Calculated properties

formula & case & functional & remark & segregation energy from a substitutional site in bulk Ru (negative if bound) (most stable site) [eV] \\
\hline
In at the (10-11)[1-210] symmetric tilt grain boundary in hcp Ru & one solute atom per 0.66 nm² & r2SCAN & this method missed its lab check & -0.34 \\